{"formula": "intermetallic Zr4AuCu", "sg": "I422, #97", "xc": "MACE-MPA-0 (machine-learned potential)", "shear modulus (Hill average) [GPa]": 18.52, "Young's modulus (Hill average) [GPa]": 52.57, "elastic constant C11 [GPa]": 136.2, "elastic constant C12 [GPa]": 110.3, "elastic constant C13 [GPa]": 85.77, "elastic constant C33 [GPa]": 147.6}
{"formula": "IrMnTe4 (iridium manganese telluride)", "sg": "P2/m, #10", "xc": "vdW-DF-cx", "remark": "doubtful: it includes the strain energy of another functional's geometry", "energy of formation [eV per atom]": -0.10}
{"formula": "Hf3TaN4", "sg": "P4/mmm", "xc": "r2SCAN", "energy of formation [eV per atom]": -1.65}
{"formula": "SrAlSi (strontium aluminum silicide)", "sg": "Cmcm, #63", "case": "lattice fixed to that of CaAlSi", "xc": "PBEsol", "resistivity at 300 K [μΩ cm]": 29.3}
{"formula": "YIrH6", "sg": "R-3m", "xc": "vdW-DF2", "lowest optical phonon at the zone centre (negative if imaginary) [cm⁻¹]": -134.3}
{"formula": "SrFe2S4", "sg": "I4/m", "case": "on the lattice of BaFe2S4", "xc": "HSE06", "lowest optical phonon at the zone centre (negative if imaginary) [cm⁻¹]": -60.95}
{"formula": "intermetallic Rb2KAu3Bi2", "sg": "R-3m, #166", "case": "pressure: 2 GPa", "xc": "r2SCAN", "remark": "without LO-TO splitting", "top optical phonon [cm⁻¹]": 164}
{"formula": "intermetallic La4CuZn", "sg": "P4/mmm, #123", "xc": "HSE06", "volume [Å³ per atom]": 30.8}
{"formula": "LiSrCuF6", "sg": "P312", "case": "+2.25% uniaxial strain along [1-100]", "xc": "r2SCAN", "net moment [μB per atom]": 0.22}
{"formula": "In2AlP3", "sg": "C2221", "xc": "optB86b-vdW", "remark": "doubtful: it includes the strain energy of another functional's geometry", "energy of formation [eV per atom]": -0.35}
{"formula": "Au2CdSiS4", "sg": "Pmn21, #31", "xc": "vdW-DF2", "theoretical band gap [eV]": 0.99}
{"formula": "intermetallic Mo6IrCu", "sg": "Pm-3, #200", "xc": "BLYP", "density of states within about 0.2 eV of the Fermi level [states/eV per atom]": 1.043}
{"formula": "Zn3Zr2TiN6 (zinc zirconium titanium nitride)", "sg": "C2/m, #12", "xc": "PBEsol", "energy of formation [eV per atom]": -0.89}
{"formula": "C40 CrSi2", "sg": "P6222", "case": "+1.5% uniaxial strain along [11-20]", "xc": "GW (G0W0@HSE06)", "theoretical smallest direct gap [eV]": 1.026, "measured": "unstrained CrSi2 (P6222): smallest direct gap 0.67 eV (optical absorption)"}
{"formula": "Y3ZnAl3Si2 (yttrium zinc aluminum silicide)", "sg": "P-62m, #189", "xc": "PET-OMat-S (machine-learned potential)", "elastic constant C44 [GPa]": 68.56, "Poisson's ratio (Hill average)": 0.269, "longitudinal speed of sound in a polycrystal [km/s]": 5.766, "transverse speed of sound in a polycrystal [km/s]": 3.242, "elastic Debye temperature [K]": 397.9}
{"formula": "Fr2LiScBr2Cl4", "sg": "I4/mmm, #139", "xc": "PBEsol", "hole mass (harmonic mean over directions) [m_e]": 1.193, "shear modulus (Hill average) [GPa]": 11.00, "Young's modulus (Hill average) [GPa]": 28.32, "elastic constant C11 [GPa]": 43.71, "elastic constant C12 [GPa]": 6.06}